Lu2Bi2AsCl (P3m1); PBE+D3(BJ); density 8.871 g/cm³; mean distance to the nearest neighbour 2.950 Å; lattice constant a 3.784 Å; lattice constant c 26.52 Å; mean distance from the Lu site to its first shell of neighbours 3.175 Å
PtNiSi2 (Pmc2_1); PBE; density 9.350 g/cm³; mean distance to the nearest neighbour 2.338 Å; lattice constant a 3.478 Å; lattice constant b 5.855 Å; lattice constant c 5.407 Å; mean distance from the Ni site to its 10 nearest neighbours 2.548 Å